| crystal | system | theory | remark | result |
|---|---|---|---|---|
| TiO2 (rutile) | stress-free, space group P42/mnm, the ideal rutile cell's axes a ≤ b, single domain at 0 K and fixed strain | r2SCAN+rVV10 with PBEsol's Born charges and ε∞ | this method missed its lab check; undoped rutile TiO2 comes out much too soft | large-signal permittivity along c over ±1 MV/cm 304; polarization change ΔP along c under an applied field of 1 MV/cm 26.85 μC/cm²; energy storage density at 1 MV/cm along c 11.30 J/cm³ |
| Be-doped rock-salt MgO (4 Be replacing Mg in 16 formula units) | one quasi-random cell, (111) film at -1% biaxial strain, space group P1, pseudocubic axes a ≤ b ≤ c, single domain at 0 K and fixed strain | LDA | not checked against measurements; for one orientation of the dopants; r2SCAN+rVV10 misses the rise in permittivity seen in real (Be,Mg)O films | out-of-plane εr between E = −1 and +1 MV/cm 9.05; induced polarization along the film normal at E = 1 MV/cm 0.71 μC/cm²; out-of-plane Wst at 1 MV/cm 0.36 J/cm³ |
| perovskite-type SrTiO3/BaZrO3 superlattice with (001) interfaces | 2 and 2 cation planes in turn, stress-free, space group Pc, pseudocubic axes a ≤ b, single domain at 0 K and fixed strain | LDA | the same calculation in r2SCAN+rVV10 missed its lab check; the cell is polar, so this may be a frozen ferroelectric's response; omits the quantum motion that keeps real SrTiO3 non-polar | εr (E ⊥ layers, between ±1 MV/cm) 49.3; polarization induced by 1 MV/cm (normal to the layers, in the stiffer sense) 4.18 μC/cm²; energy density stored at 1 MV/cm (normal to the layers, in the stiffer sense) 2.07 J/cm³; polarization induced by 1 MV/cm (normal to the layers, in the softer sense) 4.37 μC/cm²; energy density stored at 1 MV/cm (normal to the layers, in the softer sense) 2.19 J/cm³ |
| SrZrO3 in its perovskite form | (001) thin film at a biaxial misfit strain of 0%, Pnma symmetry, a ≤ b in pseudocubic notation, single-domain state at 0 K, mechanically clamped | r2SCAN+rVV10 with PBEsol's Born charges and ε∞ | not checked against measurements | out-of-plane εr between E = −1 and +1 MV/cm 33.7; induced polarization along the film normal at E = 1 MV/cm 2.90 μC/cm²; out-of-plane Wst at 1 MV/cm 1.45 J/cm³ |
| Sr2TiO4:La,Sc (RP structure, 2 La_Sr and 2 Sc_Ti per 4 f.u.) | lowest arrangement found, stress-free, space group Pc, the ideal Ruddlesden-Popper cell's axes a ≤ b, single domain at 0 K and fixed strain | r2SCAN+rVV10 with PBEsol's Born charges and ε∞ | this method missed its lab check | dielectric constant along b between fields of ±1 MV/cm 29.0; induced polarization along b at 1 MV/cm (stiffer sense) 2.47 μC/cm²; stored energy density at 1 MV/cm along the b axis for the stiffer field polarity 1.23 J/cm³; induced polarization along b at 1 MV/cm for the field polarity with the larger response 2.49 μC/cm²; stored energy density at 1 MV/cm along the b axis for the softer field polarity 1.25 J/cm³ |
| perovskite SrTiO3 with 1 La for Sr and 1 Al for Ti in 4 formula units | lowest arrangement found, (001) film at +2% biaxial strain, space group P1, pseudocubic axes a ≤ b, single domain at 0 K and fixed strain | LDA | the same calculation in r2SCAN+rVV10 missed its lab check; functionals disagree on how polar it is; for one orientation of the dopants; the cell is polar, so this may be a frozen ferroelectric's response; its symmetry isn't settled; omits the quantum motion that keeps real SrTiO3 non-polar | out-of-plane εr between E = −1 and +1 MV/cm 50.3; out-of-plane induced polarization at 1 MV/cm (stiffer sense) 4.25 μC/cm²; electrostatic energy density stored at 1 MV/cm in the dielectrically stiffer direction along the film normal 2.11 J/cm³ |
| LaLuO3 in its perovskite form | monodomain P21/m phase under -2% (001) epitaxial strain, pseudocubic axes chosen so that a ≤ b, 0 K, lattice vectors fixed | r2SCAN+rVV10 with PBEsol's Born charges and ε∞ | not checked against measurements | out-of-plane εr between E = −1 and +1 MV/cm 31.6; induced polarization along the film normal at E = 1 MV/cm 2.71 μC/cm²; out-of-plane Wst at 1 MV/cm 1.37 J/cm³ |
| defective SrHfO3 in the perovskite structure with 1 O vacancy and 1 Hf-site Ca per 8 f.u. | most favorable arrangement found, cell and ions relaxed, space group P1, pseudo-cubic axes with a ≤ b ≤ c, monodomain fixed-strain response at 0 K | r2SCAN+rVV10 with PBEsol's Born charges and ε∞ | not checked against measurements | dielectric constant along a between fields of ±1 MV/cm 30.2; P_ind at 1 MV/cm along the less polarizable of +a and −a 2.58 μC/cm²; dielectric energy density under 1 MV/cm applied in the less polarizable sense along a 1.30 J/cm³; polarization change ΔP along a under 1 MV/cm applied in the dielectrically softer sense 2.59 μC/cm²; energy storage density (ESD) at 1 MV/cm in the softer of the ±a directions 1.28 J/cm³ |
| anatase TiO2 co-doped with 2 In substituting for Ti and 2 interstitial H per 8 formula units | most stable of the configurations tested, unstressed P1 structure, axes as in ideal anatase with a ≤ b, single-domain constant-strain values at 0 K | GGA-PBEsol | the same calculation in r2SCAN+rVV10 missed its lab check | dielectric constant along b between fields of ±1 MV/cm 66.7; induced polarization along b at 1 MV/cm (stiffer sense) 5.73 μC/cm²; stored energy density at 1 MV/cm along the b axis for the stiffer field polarity 2.77 J/cm³; induced polarization along b at 1 MV/cm for the field polarity with the larger response 5.90 μC/cm²; stored energy density at 1 MV/cm along the b axis for the softer field polarity 2.84 J/cm³ |
| Hf-substituted perovskite CaTiO3 (4 Hf on Ti sites per 8 formula units) | single quasirandom supercell, lattice fixed at its zero-stress parameters, P1 symmetry, a ≤ b ≤ c in pseudocubic notation, single-domain state at 0 K | LDA | the same calculation in r2SCAN+rVV10 missed its lab check; the cell is polar, so this may be a frozen ferroelectric's response; r2SCAN+rVV10 overestimates undoped CaTiO3's permittivity | dielectric constant along a between fields of ±1 MV/cm 56.5; P_ind at 1 MV/cm along the less polarizable of +a and −a 4.66 μC/cm²; dielectric energy density under 1 MV/cm applied in the less polarizable sense along a 2.30 J/cm³; polarization change ΔP along a under 1 MV/cm applied in the dielectrically softer sense 5.17 μC/cm²; energy storage density (ESD) at 1 MV/cm in the softer of the ±a directions 2.64 J/cm³ |
| perovskite-phase CaTiO3 with Y occupying 3 of the Ca sites and Al occupying 3 of the Ti sites in 8 formula units | single quasirandom supercell, lattice fixed at its zero-stress parameters, P1 symmetry, a ≤ b ≤ c in pseudocubic notation, single-domain state at 0 K | LDA | the same calculation in r2SCAN+rVV10 missed its lab check; the perovskite cell's tilts and polarity may come from its cation order; the cell is polar, so this may be a frozen ferroelectric's response; r2SCAN+rVV10 overestimates undoped CaTiO3's permittivity | dielectric constant along b between fields of ±1 MV/cm 53.7; induced polarization along b at 1 MV/cm (stiffer sense) 4.43 μC/cm²; stored energy density at 1 MV/cm along the b axis for the stiffer field polarity 2.15 J/cm³; induced polarization along b at 1 MV/cm for the field polarity with the larger response 4.90 μC/cm²; stored energy density at 1 MV/cm along the b axis for the softer field polarity 2.43 J/cm³ |
| rutile TiO2 with 1 Ti replaced by Nd and 1 O by F in a supercell of 8 formula units | lowest-energy arrangement identified, unstressed, P1, a ≤ b in the ideal rutile setting, single-domain constant-strain response at 0 K | r2SCAN+rVV10 with PBEsol's Born charges and ε∞ | this method missed its lab check; the rutile cell is partly reconstructed; the cell is polar, so this may be a frozen ferroelectric's response; undoped rutile TiO2 comes out much too soft | large-signal permittivity along c over ±1 MV/cm 51.4; induced polarization P_ind at E = 1 MV/cm (along c, stiffer polarity) 4.34 μC/cm²; energy-storage density W at E = 1 MV/cm (E ∥ c, stiffer polarity) 2.15 J/cm³; field-induced polarization at 1 MV/cm along c (softer field polarity) 4.57 μC/cm²; c-axis energy storage density (ESD) at 1 MV/cm for the softer polarity 2.30 J/cm³ |
| perovskite SrTiO3 with 2 Gd for Sr and 1 Sr vacancy in 4 formula units | lowest arrangement found, stress-free, space group Pm, pseudocubic axes a ≤ b ≤ c, single domain at 0 K and fixed strain | r2SCAN+rVV10 with PBEsol's Born charges and ε∞ | this method missed its lab check; the cell is polar, so this may be a frozen ferroelectric's response; omits the quantum motion that keeps real SrTiO3 non-polar | large-signal permittivity along c over ±1 MV/cm 85.1; polarization change ΔP along c under an applied field of 1 MV/cm 7.45 μC/cm²; energy storage density at 1 MV/cm along c 3.63 J/cm³ |
| anatase-type TiO2 containing 1 oxygen vacancy and 1 Ti-site Pb for every 16 formula units | lowest arrangement found, stress-free, space group Pm, the ideal anatase cell's axes a ≤ b, single domain at 0 K and fixed strain | GGA-PBEsol | the same calculation in r2SCAN+rVV10 missed its lab check; the cell is polar, so this may be a frozen ferroelectric's response | dielectric constant along b between fields of ±1 MV/cm 77.1; field-induced polarization along b at 1 MV/cm 6.74 μC/cm²; dielectric energy density at an applied field of 1 MV/cm in the b direction 2.69 J/cm³ |
| perovskite SrTiO3 with 1 Ta for Ti and 1 N for O in 4 formula units | lowest arrangement found, stress-free, space group P4, pseudocubic axes a ≤ b ≤ c, single domain at 0 K and fixed strain | LDA | the same calculation in r2SCAN+rVV10 missed its lab check; the cell is polar, so this may be a frozen ferroelectric's response; omits the quantum motion that keeps real SrTiO3 non-polar | dielectric constant along b between fields of ±1 MV/cm 134; field-induced polarization along b at 1 MV/cm 11.75 μC/cm²; dielectric energy density at an applied field of 1 MV/cm in the b direction 5.20 J/cm³ |
| perovskite-type SrTiO3/SrSnO3 superlattice with (111) interfaces | 2 and 2 cation planes in turn, stress-free, space group Pc, pseudocubic axes a ≤ b ≤ c, single domain at 0 K and fixed strain | LDA | the same calculation in r2SCAN+rVV10 missed its lab check; omits the quantum motion that keeps real SrTiO3 non-polar | εr (E ⊥ layers, between ±1 MV/cm) 31.7; polarization induced by 1 MV/cm (normal to the layers, in the stiffer sense) 2.69 μC/cm²; energy density stored at 1 MV/cm (normal to the layers, in the stiffer sense) 1.34 J/cm³; polarization induced by 1 MV/cm (normal to the layers, in the softer sense) 2.75 μC/cm²; energy density stored at 1 MV/cm (normal to the layers, in the softer sense) 1.39 J/cm³ |
| anatase TiO2 co-doped with 2 In on Ti and 2 F on O sites per 8 formula units | lowest-energy arrangement identified, zero stress, space group P-421m, ideal anatase setting with a ≤ b, monodomain, clamped (constant-strain) response at 0 K | GGA-PBEsol | the same calculation in r2SCAN+rVV10 missed its lab check | dielectric constant along b between fields of ±1 MV/cm 50.5; field-induced polarization along b at 1 MV/cm 4.39 μC/cm²; dielectric energy density at an applied field of 1 MV/cm in the b direction 2.17 J/cm³ |
| rutile TiO2 with 1 Bi for Ti and 1 Ta for Ti in 8 formula units | lowest arrangement found, stress-free, space group Cm, the ideal rutile cell's axes a ≤ b, single domain at 0 K and fixed strain | r2SCAN+rVV10 with PBEsol's Born charges and ε∞ | this method missed its lab check; the cell is polar, so this may be a frozen ferroelectric's response; undoped rutile TiO2 comes out much too soft | large-signal permittivity along c over ±1 MV/cm 70.9; induced polarization P_ind at E = 1 MV/cm (along c, stiffer polarity) 5.80 μC/cm²; energy-storage density W at E = 1 MV/cm (E ∥ c, stiffer polarity) 2.84 J/cm³; field-induced polarization at 1 MV/cm along c (softer field polarity) 6.58 μC/cm²; c-axis energy storage density (ESD) at 1 MV/cm for the softer polarity 3.38 J/cm³ |
| Zr-substituted perovskite BaTiO3 (5 Zr on Ti sites per 8 formula units) | one quasi-random cell, stress-free, space group Pm, pseudocubic axes a ≤ b ≤ c, single domain at 0 K and fixed strain | LDA | not checked against measurements; functionals give different space groups; the cell is polar, so this may be a frozen ferroelectric's response | dielectric constant along a between fields of ±1 MV/cm 77.9; ΔPa at E = 1 MV/cm 6.81 μC/cm²; Wst (1 MV/cm, E ∥ a) 3.34 J/cm³ |
| anatase-type TiO2 containing 1 oxygen vacancy and 2 Ti-site Ga for every 16 formula units | lowest-energy arrangement identified, zero stress, space group P2/m, ideal anatase setting with a ≤ b, monodomain, clamped (constant-strain) response at 0 K | LDA | the same calculation in r2SCAN+rVV10 missed its lab check; its symmetry isn't settled | dielectric constant along b between fields of ±1 MV/cm 44.9; field-induced polarization along b at 1 MV/cm 3.89 μC/cm²; dielectric energy density at an applied field of 1 MV/cm in the b direction 1.94 J/cm³ |
| layered Ruddlesden-Popper perovskite Sr4Ti3O10 | (001) film at +1% biaxial strain, space group Cmce, the ideal Ruddlesden-Popper cell's axes a ≤ b, single domain at 0 K and fixed strain | LDA | the same calculation in r2SCAN+rVV10 missed its lab check; functionals disagree on whether it's polar; one mode may be slightly unstable | out-of-plane εr between E = −1 and +1 MV/cm 32.6; induced polarization along the film normal at E = 1 MV/cm 2.80 μC/cm²; out-of-plane Wst at 1 MV/cm 1.40 J/cm³ |
| perovskite SrHfO3 with 1 Y_Hf and 1 Ta_Hf substitutions in 8 formula units | lowest arrangement found, stress-free, space group P-1, pseudocubic axes a ≤ b ≤ c, single domain at 0 K and fixed strain | LDA | not checked against measurements | dielectric constant along a between fields of ±1 MV/cm 36.8; ΔPa at E = 1 MV/cm 3.17 μC/cm²; Wst (1 MV/cm, E ∥ a) 1.57 J/cm³ |
| SrSnO3 in its perovskite form | (001) thin film at a biaxial misfit strain of 0%, Pnma symmetry, a ≤ b in pseudocubic notation, single-domain state at 0 K, mechanically clamped | GGA-PBEsol | not checked against measurements | out-of-plane εr between E = −1 and +1 MV/cm 16.6; induced polarization along the film normal at E = 1 MV/cm 1.38 μC/cm²; out-of-plane Wst at 1 MV/cm 0.69 J/cm³ |
| LaScO3 in its perovskite form | (110) thin film at a biaxial misfit strain of +2%, Pnma symmetry, a ≤ b in pseudocubic notation, single-domain state at 0 K, mechanically clamped | LDA | not checked against measurements | out-of-plane εr between E = −1 and +1 MV/cm 31.5; induced polarization along the film normal at E = 1 MV/cm 2.70 μC/cm²; out-of-plane Wst at 1 MV/cm 1.35 J/cm³ |
| anatase TiO2 co-doped with 1 In substituting for Ti and 1 interstitial Li per 8 formula units | Cm symmetry, lowest in energy of the configurations tested, zero-stress cell, axes as in ideal anatase (a ≤ b), single domain at constant strain and 0 K | LDA | the same calculation in r2SCAN+rVV10 missed its lab check | dielectric constant along b between fields of ±1 MV/cm 78.5; field-induced polarization along b at 1 MV/cm 6.86 μC/cm²; dielectric energy density at an applied field of 1 MV/cm in the b direction 3.18 J/cm³ |
| rutile-type TiO2 with 4 Te substituted for Ti per 8 formula units | one quasi-random cell, stress-free, space group P1, the ideal rutile cell's axes a ≤ b, single domain at 0 K and fixed strain | r2SCAN+rVV10 with PBEsol's Born charges and ε∞ | this method missed its lab check; functionals give different forms of the rutile cell; the cell is polar, so this may be a frozen ferroelectric's response; undoped rutile TiO2 comes out much too soft | large-signal permittivity along c over ±1 MV/cm 36.8; induced polarization P_ind at E = 1 MV/cm (along c, stiffer polarity) 3.08 μC/cm²; energy-storage density W at E = 1 MV/cm (E ∥ c, stiffer polarity) 1.51 J/cm³; field-induced polarization at 1 MV/cm along c (softer field polarity) 3.27 μC/cm²; c-axis energy storage density (ESD) at 1 MV/cm for the softer polarity 1.66 J/cm³ |
| perovskite SrTiO3 with 1 Zr for Ti in 4 formula units | stress-free, space group P1, pseudocubic axes a ≤ b ≤ c, single domain at 0 K and fixed strain | LDA | the same calculation in r2SCAN+rVV10 missed its lab check; seems to include a switch that may be irreversible; the cell is polar, so this may be a frozen ferroelectric's response; omits the quantum motion that keeps real SrTiO3 non-polar | dielectric constant along b between fields of ±1 MV/cm 159; induced polarization along b at 1 MV/cm (stiffer sense) 8.75 μC/cm²; stored energy density at 1 MV/cm along the b axis for the stiffer field polarity 3.71 J/cm³; induced polarization along b at 1 MV/cm for the field polarity with the larger response 19.31 μC/cm²; stored energy density at 1 MV/cm along the b axis for the softer field polarity 6.30 J/cm³ |
| Be-doped rock-salt MgO (1 Be replacing Mg in 16 formula units) | (111) film clamped to the lattice of VN, space group Cm, pseudocubic axes a ≤ b ≤ c, single domain at 0 K and fixed strain | GGA-PBEsol | not checked against measurements; r2SCAN+rVV10 misses the rise in permittivity seen in real (Be,Mg)O films | out-of-plane εr between E = −1 and +1 MV/cm 10.5; out-of-plane induced polarization at 1 MV/cm (stiffer sense) 0.84 μC/cm²; electrostatic energy density stored at 1 MV/cm in the dielectrically stiffer direction along the film normal 0.42 J/cm³ |
| perovskite SrHfO3 with 1 Al for Hf and 1 interstitial H in 8 formula units | lowest arrangement found, stress-free, space group P1, pseudocubic axes a ≤ b ≤ c, single domain at 0 K and fixed strain | LDA | not checked against measurements; the cell is polar, so this may be a frozen ferroelectric's response | large-signal permittivity along c over ±1 MV/cm 33.2; induced polarization P_ind at E = 1 MV/cm (along c, stiffer polarity) 2.85 μC/cm²; energy-storage density W at E = 1 MV/cm (E ∥ c, stiffer polarity) 1.42 J/cm³; field-induced polarization at 1 MV/cm along c (softer field polarity) 2.86 μC/cm²; c-axis energy storage density (ESD) at 1 MV/cm for the softer polarity 1.43 J/cm³ |
| lead- and tantalum-doped TiO2 anatase (1 Pb and 2 Ta in place of titanium in 8 formula units) | most stable of the configurations tested, unstressed P2 structure, axes as in ideal anatase with a ≤ b, single-domain constant-strain values at 0 K | LDA | the same calculation in r2SCAN+rVV10 missed its lab check; functionals disagree on how polar it is; one mode may be slightly unstable | dielectric constant along b between fields of ±1 MV/cm 40.5; induced polarization along b at 1 MV/cm (stiffer sense) 3.31 μC/cm²; stored energy density at 1 MV/cm along the b axis for the stiffer field polarity 1.63 J/cm³; induced polarization along b at 1 MV/cm for the field polarity with the larger response 3.68 μC/cm²; stored energy density at 1 MV/cm along the b axis for the softer field polarity 1.89 J/cm³ |
| Zr-substituted perovskite BaTiO3 (3 Zr on Ti sites per 8 formula units) | one quasi-random cell, stress-free, space group Cm, pseudocubic axes a ≤ b ≤ c, single domain at 0 K and fixed strain | LDA | the same calculation in r2SCAN+rVV10 missed its lab check; the cell is polar, so this may be a frozen ferroelectric's response | dielectric constant along a between fields of ±1 MV/cm 61.9; P_ind at 1 MV/cm along the less polarizable of +a and −a 5.11 μC/cm²; dielectric energy density under 1 MV/cm applied in the less polarizable sense along a 2.49 J/cm³; polarization change ΔP along a under 1 MV/cm applied in the dielectrically softer sense 5.68 μC/cm²; energy storage density (ESD) at 1 MV/cm in the softer of the ±a directions 2.87 J/cm³ |
| a (001) superlattice of rutile TiO2 and HfO2 | 5 and 1 cation planes in turn, stress-free, space group C2/m, the ideal rutile cell's axes a ≤ b, single domain at 0 K and fixed strain | GGA-PBEsol | the same calculation in r2SCAN+rVV10 missed its lab check; the rutile cell can't hold a distortion that may lower it; undoped rutile TiO2 comes out much too soft | εr (E ⊥ layers, between ±1 MV/cm) 283; ΔP⊥ at an out-of-plane field of 1 MV/cm 25.00 μC/cm²; energy storage density (ESD) for a cross-plane field of 1 MV/cm 8.86 J/cm³ |